HfCo2P2 (I4/mmm) was studied in PBEsol, where its lowest zone-center optical phonon frequency (negative if imaginary) equals 125.2 cm⁻¹. Within PBEsol, Ni2MoGe2Si4 (C222) is found to have a density of states within about 0.2 eV of the Fermi energy of 0.579 states/eV per atom. Pb₂WMoHf₄ (P4/mmm) (+2% biaxial strain in the (100) plane) was studied in PBEsol, where its density of states within about 0.2 eV of the Fermi energy equals 0.533 states/eV per atom and its mean in-plane stress σ∥ (positive = tensile) equals 2.570 GPa. YTeSe₂O (P4/nmm) was studied in r²SCAN, where its E_f equals -1.70 eV per atom. BaSrIrO4 (Cmmm) was studied in vdW-DF-C09 (remark: doubtful: it includes the strain energy of another functional's geometry), where its total energy with respect to the Cmcm-ordered phase equals -7.109 meV/atom. Within WC, AlCuS₂ (R3̄m) is found to have an orientationally averaged effective hole mass (harmonic average) of 0.702 m0. In the lab, AlCuS2 (I-42d) shows a hole mass of 1.1 m_e (single crystal, heavy holes, topmost valence band V1, from exciton translation mass 1.0-1.3, exciton reflectivity analysis). Within PBEsol, HfZrFe4 (P-3m1) (on the lattice of HfTiFe4) is found to have a bulk modulus of 111 GPa. Within AM05, CoMo₄Ti₅ (P4/mmm) (remark: doubtful: it includes the strain energy of another functional's geometry) is found to have an E_f of -0.11 eV per atom. Al₄Ag₂PtRh (P4mm) was studied in PBEsol, where its elastic constant C33 equals 146.3 GPa, its elastic constant C44 equals 64.19 GPa and its Hill-averaged Poisson ratio equals 0.417. Within rev-vdW-DF2, OsKOBr₄ (C2/m) is found to have a volume per atom of 25.2 Å3/atom. In₆Co (P4/mmm) (+2% uniaxial strain along [100], other dimensions held) was studied in r²SCAN, where its average distance from each atom to its closest neighbor equals 2.839 Å, its minimum distance from In to its nearest neighbors equals 2.687 Å and its distance from In to its farthest first-shell neighbor equals 3.436 Å. PNi2GaO6 (R3) was studied in r²SCAN, where its E_f equals -1.65 eV per atom.